Computed values

P substituting Si at the coincidence heterointerface of B20-structure CoSi(001) with O-terminated α-quartz SiO₂(0001) (substitutional at the most loosely packed Si site, 1.54 nm² per solute, 8:7 supercell matching, rotation 0°, in-plane strain in SiO₂ of 2.9% and 1.8%) was studied in DFT (r2SCAN) (remark: not checked against measurements; an idealized interface, with no sites tried inside the SiO2; the partner has distorted; r2SCAN probably overstates its magnetism; the host has moments that may be an artifact; the interface was relaxed in a higher electronic state), where its solute segregation energy, referenced to a substitutional site in bulk CoSi (negative values favour segregation) equals -0.42 eV.

Within DFT (r2SCAN), an O atom (bonded to 1 In and 2 Ga at 1.85 to 2.04 Å) in amorphous In-Ga-Zn-O (In:Ga:Zn = 3:1:1) (sample 6, generated by quenching, no defect introduced) (remark: such values missed their lab check; a learned potential made the glass) is found to have an electric quadrupole coupling constant C_Q of the O-17 nucleus of 5.00 MHz and an electric-field-gradient (EFG) asymmetry η of 0.29.

Within PBE0-D3(BJ) on r²SCAN+rVV10 geometries, one N2 molecule in borosilicate glass with an atomic ratio B:Si = 4:15 (modeled as Si₃₀B₈O₇₂) (lowest-energy interstitial site of one cell, centre 3.52 Å from the nearest pristine host atom, shortest contact with the host N···O 3.24 Å) (remark: not checked against measurements; the glass is a bond-switching model) is found to have an incorporation energy relative to the isolated gas species (negative if bound) of -0.32 eV.

(Ca, Ti) co-doped layered hexagonal AlN with 8.33% Ca and 8.33% Ti on the cation sites, layers held flat (epitaxially strained to the (0001) plane of the wurtzite phase at -2% biaxial strain, single Al₄₀Ca₄Ti₄N₄₈ SQS) was studied in HSE06 on r²SCAN+rVV10 geometries (remark: not checked against measurements), where its valence-band edge referenced to that of the wurtzite film, with anion-site alignment equals 0.86 eV and its CBM relative to the wurtzite film's CBM (anion-aligned) equals 0.18 eV.

The band of the rock of CH3 bonded to C (mixed with the bend of CH bonded to two C and three Mo; bend of CH bonded to two C, Mo and Pt; one mode per cell) at the reacting site after the step Pt(MeCp)Me3 → Pt(MeCp)Me2* + Me* on clean Mo(110) surface (cell area 1.1 nm²) was studied in DFT (PBEsol) (remark: such values missed their lab check in r2SCAN+rVV10; other bonds also changed, which the equation doesn't show; the product may have lower forms), where its band position (harmonic approximation) equals 982 cm-1.

SrZrO₃ (perovskite) with vacancy concentrations of 1/8 V_Sr and 1/8 V_O per formula unit (cell relaxed to zero stress, most favorable configuration found, in space group Pm, pseudocubic coordinate system with a ≤ b ≤ c) was studied in DFT-LDA (remark: not checked against measurements), where its unit cell parameter a equals 4.041 Å, its b-axis length equals 4.059 Å, its unit-cell dimension c equals 4.075 Å, its volume per f.u. equals 66.85 Å^3, its average bond angle at anions shared by neighboring octahedra equals 156.4 deg and its largest cell-angle deviation Δθ_max from 90° equals 0.7 deg.

A C atom (bonded to 3 H and C) of intact adsorbed EtSH on clean β-Si₃N₄(101̄0) slab (adsorption density 0.76 nm⁻²) was studied in r²SCAN on r²SCAN+rVV10 geometries, where its ground-state Bader charge of C equals 0.09 e, its final-state Bader charge of C, including the core-hole charge equals -1.11 e and its number of electrons gained by the adsorbate on core-hole formation from Bader analysis, which overestimates the charge transfer equals 0.11.

Within HSE06 on r²SCAN geometries, a Ga atom (bonded to 4 O; 3.82 Å from the defect) at an O vacancy (charge 0; the missing O was bonded to 1 Ga and 3 Zn; nearest metals Zn at 1.6 Å, Zn at 1.6 Å, Zn at 1.9 Å, Ga at 2.2 Å and Ga at 3.2 Å) in a-GaZnO (Ga:Zn = 1:1) (remark: such values missed their lab check; a learned potential made the glass) is found to have a nuclear quadrupole coupling constant C_Q of ⁷¹Ga of 15.1 MHz.

a Si vacancy near the interface of Si4O5N2 on Si(001) (0.6 Å into the Si from interface 2, at a site bonded to 2 O + 2 Si) was studied in TASK (remark: one site in one model; includes a wider rearrangement of the stack; the carrier is trapped on other atoms nearby; its rebonding leaves an atom further out short of a bond; the same calculation in HSE06 missed its lab check), where its effective U for charge state +1 equals -0.86 eV.

tetragonal P42/nmc HfO₂:La (12.5% of cation sites) with compensating vacancies on 3.12% of O sites, the dopants clustered on adjacent sites (relaxed lattice, Hf₂₈La₄O₆₂ simulation cell) was studied in HSE06 on r²SCAN+rVV10 geometries (remark: the same calculation in r2SCAN+rVV10 missed its lab check; the polar phase is strongly distorted; the tetragonal cell is distorted, and is tetragonal only on average), where its energy relative to the polar o-phase (Pca2_1) equals -15.6 meV per formula unit.

Within HSE06 ΔSCF on r²SCAN+rVV10 geometries, a C atom (bonded to 3 H and Al; C-Al 1.95 Å) of intact adsorbed AlMe2Cl on GaAs(110) (clean surface) (adsorption density 0.74 nm⁻²) (remark: its lab check passed, but had no case like this) is found to have a C 1s binding energy (referenced to the vacuum level of the adsorbate-free surface, calibrated to one measured line) of 288.21 eV.

Within rev-vdW-DF2//r²SCAN+rVV10, the etch reaction YF3(s) + 3 HI(g) → YI3(g) + 3 HF(g) of bulk YF3 (Pnma) (remark: only r2SCAN+rVV10 has a lab check's verdict) is found to have an energy change of the overall reaction per etched atom of 4.66 eV.

An O atom (bonded to 1 In and 2 Ga at 1.83 to 2.19 Å) in amorphous In-Ga oxide (In:Ga = 1:5) (defect-free, quenched sample 5) was studied in DFT (r2SCAN) (remark: such values missed their lab check; a learned potential made the glass), where its electric quadrupole coupling constant C_Q of the O-17 nucleus equals 5.32 MHz and its electric-field-gradient (EFG) asymmetry η equals 0.64.

an As dangling bond (backed by two Ga and one In) with Se in place of the As near the interface of Al2O3 on In0.5Ga0.5As(110) (0.6 Å into the In0.5Ga0.5As from interface 1, the upper (110) face of In0.5Ga0.5As against Al2O3) was studied in hybrid DFT (HSE06) (remark: one site in one model; shallow levels aren't counted), where its equilibrium defect charge state across the full band gap of In₀.₅Ga₀.₅As equals 0.00 e.

The O atom (of those within 4 Å) whose 1s level changes most at an O vacancy (charge +2) in a-InZnO (In:Zn = 5:1) was studied in LAK with a full core hole on r²SCAN geometries (remark: such values missed their lab check; a learned potential made the glass; some sites aren't minima in HSE06; some sites include a lasting rearrangement of the glass), where its mean O K-edge absorption onset over 34 sites (cross-section threshold 0.25 Mb, 1 eV broadening, calibrated to the measured ZnO peak) equals 531.12 eV, its min E_onset of the O K edge (34 sites, σ_abs = 0.25 Mb, broadening 1 eV, aligned to exp. ZnO peak) equals 529.92 eV, its highest site-resolved O K-edge NEXAFS onset (34 sites, threshold of 0.25 Mb, spectra broadened by 1 eV and calibrated to the experimental peak of ZnO) equals 531.72 eV, its 1σ(E_onset) for O K-edge absorption over 34 sites equals 0.38 eV, its O K-edge absorption onset averaged over the 4 sites bonded to 2 In and 1 Zn (0.25 Mb threshold, 1 eV broadening, calibrated to the measured ZnO peak) equals 531.15 eV and its ⟨E_onset⟩ of the O K edge (mean of 7 sites coordinated to 3 In, σ_abs = 0.25 Mb, broadening 1 eV, aligned to exp. ZnO peak) equals 530.64 eV.

A Si atom (in C2H6Si; bonded to 2 C, and to 3 Rh of the surface) of the adsorbed product of the step SiMe3* → SiMe2* + Me* (earlier: SiMe3(NMe2) dissociates at its bond to NMe2) on clean Rh(111) surface (adsorption density 1.01 nm⁻²) was studied in PBEsol ΔSCF on r²SCAN+rVV10 geometries (remark: not checked against measurements; the product may have lower forms), where its core-level Si 2p3/2 binding-energy shift (relative to Si bonded to N and 3 C in gaseous SiMe3(NMe2), after adding the adsorbate-free surface's work function) equals -1.32 eV.